Computed values

According to HSE06 ΔSCF on r²SCAN+rVV10 geometries, a surface Al atom (bonded to 3 O, and to Cl of the adsorbate; 0.1 Å below the adsorbate-free surface's top heavy atom) beside reacted BCl3 (split into BCl2 (on Al and O) and Cl (on Al)) on bare, unpassivated amorphous Al₂O₃ (coverage 0.90 per nm²) (remark: its lab check passed, but had no case like this; one small patch, and a learned potential made the glass; other products may be lower) has a core-level Al 2p3/2 binding-energy shift (relative to the substrate's own line) of 0.69 eV.
According to r²SCAN ΔSCF on r²SCAN+rVV10 geometries, an Al atom (in C4H10AlO; bonded to O and C, and to 2 N of the surface) of reacted AlMe2(OiPr) (split into C4H10AlO (on Al and N) and CH3 (on Al)) on AlN(101̄0) (clean surface) (coverage 0.59 per nm²) (remark: its lab check passed, but had no case like this; other products may be lower) has a core-level Al 2p3/2 binding-energy shift (relative to the substrate's own line) of 1.41 eV, an initial-state part of the Al 2p3/2 shift (relative to the substrate's own line) of 1.10 eV and a final-state (screening) part of the Al 2p3/2 shift (relative to the substrate's own line) of 0.31 eV.
According to HSE06 ΔSCF on r²SCAN+rVV10 geometries, an Al atom (bonded to 3 C, and to O of the surface) of intact adsorbed AlMe3 on a-HfO₂ with F coverage of 6.7 nm⁻² (coverage 0.84 per nm²) (remark: not checked against measurements; one small patch, and a learned potential made the glass; the surface is metastable, as it has a lower form) has a core-level Al 2p3/2 binding-energy shift (relative to Al bonded to 3 C in gaseous AlMe3) of -1.07 eV.